Simulation summary

- a-C:H (36 at.% H, C₉₆H₅₄), one H2 molecule, at one cell's bottleneck, in a ring of 21 C atoms, centred 1.46 Å from the nearest atom of the undisturbed glass, closest contact H to H 1.82 Å, at the transition state: r2SCAN+rVV10 (remark: the glass is a bond-switching model) sum of the net Bader charges of the molecule's atoms -0.01 e, bond length of the molecule 0.739 Å, greatest distance moved by any atom of the glass 0.44 Å, energy cost of deforming the glass 0.19 eV
- clean Si0.75Ge0.25(001)-2×1, strained to the lattice of Si (−1.0%), reaction SiH2Cl2(g) → SiHCl2* + H* (dissociative adsorption) at the two atoms of one dimer (bare Si and bare Si), 2.36 nm² cell: transition-state theory on HSE06-D3(BJ)//r2SCAN+rVV10 (remark: r2SCAN+rVV10 missed its lab check on barriers; one random arrangement of the alloy) lg(r/s⁻¹) per free surface site, gas → TS, 1 Torr, 400 °C 2.7, lg(r/s⁻¹) per free surface site, gas → TS, 1 Torr, 600 °C 2.5, lg(r/s⁻¹) per free surface site, gas → TS, 1 Torr, 800 °C 2.4, lg(r/s⁻¹) per free surface site, gas → TS, 1 Torr, 1000 °C 2.4, base-10 logarithm of the rate constant (s⁻¹) at 400 °C, with the adsorbed state as the initial state 9.6, base-10 logarithm of the rate constant (s⁻¹) at 600 °C, with the adsorbed state as the initial state 10.2
- anatase-phase TiO₂ in which 2 La and 1 W replace Ti atoms in a cell of 8 formula units, lowest arrangement found, stress-free, space group P1, the ideal anatase cell's axes a ≤ b, single domain at 0 K and fixed strain: r2SCAN+rVV10 with PBEsol's Born charges and ε∞ (remark: this method missed its lab check; the anatase cell is probably only metastable; the anatase cell is partly reconstructed) min. principal dielectric constant (static) 15.7, middle eigenvalue of the static dielectric tensor 26.4, max. principal static k-value 42.0
- an adlayer of OH on Ni/Si-terminated NiSi(111), 1.16 nm² cell: RPBE//rev-vdW-DF2 (remark: not checked against measurements; the surface itself rearranges) mean formation energy per adsorbate at 12.1 per nm², against H₂O(g) and H₂(g) -0.57 eV
- substrate-free 1L 1T-PtSe₂ containing an intralayer Co interstitial: rev-vdW-DF2 (remark: depends on the cell's size; not checked against measurements) binding energy of the free neutral atom to the sheet (positive if bound) 2.97 eV
- aluminum nitride, Mg_Al defect, charge 0, spin 1/2, about C3v symmetry, nucleus: Al with 4 N at 1.84 to 1.91 Å, 3.78 Å from the atom with the most spin, mean of 6 alike: DD-PBE0 on HSE06 geometries (remark: the isotropic part lacks core polarization) ²⁷Al isotropic hyperfine coupling constant -1.59 MHz, axial hyperfine coupling constant b of ²⁷Al with A∥ = a + 2b 0.28 MHz
- polar Pca2₁ phase of ZrO₂ with 3.12 cat.% Ca and 3.12 cat.% Mo, stress-free, one quasi-random Zr30CaMoO64 cell: r2SCAN+rVV10 mean q_B(Ca) 1.58 e, mean q_B(Zr) 2.69 e, mean q_B(Mo) 2.85 e, mean q_B(O) -1.33 e
- bare Al(111), reaction Mo(CO)6 → Mo(CO)5* + CO* (dissociative adsorption), 1.10 nm² cell: r2SCAN+rVV10 ΔE_ZPE of the intrinsic activation barrier (adsorbed state → TS) -0.04 eV, ZPE correction to the apparent activation barrier, measured from the separated reactants -0.04 eV, change in zero-point energy on adsorption, before reaction 0.01 eV, change in zero-point energy from the separated reactants to the product -0.03 eV
- gallium(III) arsenide, (Ge_Ga–V_Ga) defect complex, in the lowest form on its migration path: hybrid DFT (HSE06) (remark: the same calculation in r2SCAN missed its lab check) P_min (q = -2, E_F at VBM), lowest principal value of the elastic dipole tensor P_ij (P > 0 for expansion) -7.3 eV, intermediate principal double-force moment of the defect (elastic dipole, positive = expansive), charge -2, Fermi level at the top of the valence band -7.1 eV, maximum eigenvalue of the elastic dipole tensor P_ij for q = -2 and E_F = E_VBM (positive = expansive) -6.4 eV
- O on N's site in a stack of amorphous Al2O3 between TiN(001) electrodes, in the electrode's outer plane at interface 1, at a site bonded to 1 Al + 5 Ti, 8.6×10¹³ per cm²: DFT (r2SCAN) (remark: one site in one model; includes a wider rearrangement of the stack; not checked against measurements) formation energy at the Fermi energy of the electrode, using O₂ and N₂ molecules as chemical potential references -1.81 eV
- clean Si(001)-2×1, reaction Sn (adatom) + Si (top layer) → Sn (top layer) + Si (adatom) (an adatom's exchange into the top layer), 2.36 nm² cell: transition-state theory on HSE06-D3(BJ)//r2SCAN+rVV10 (remark: not checked against measurements; a bare dimer is flat rather than buckled in some state; a structure isn't fully relaxed; its electronic state is in doubt) log10 of k in 1/s for the activated step at a temperature of 400 °C 2.8, log10 of k in 1/s for the activated step at a temperature of 600 °C 5.1, log10 of k in 1/s for the activated step at a temperature of 800 °C 6.6, log10 of k in 1/s for the activated step at a temperature of 1000 °C 7.6
- bare Ru(0001), inhibitor layer of 2,2,6,6-tetramethyl-3,5-heptanedione (enol) (bound by Hthd → C11H19O2* + ½ H2), 1.57 nm² cell, 0.6 molecules per nm²: r2SCAN+rVV10 mean C–Ru bond distance between adsorbate and surface 2.30 Å, mean O–Ru bond distance between adsorbate and surface 2.17 Å, average Bader charge on each molecule's largest adsorbed fragment -1.14 e, change in the cell's dipole moment from the uninhibited surface (positive if its positive end points outward) 0.86 e Å